ZnGeN2 in I-42d / WC / formation energy per atom -0.48 eV per atom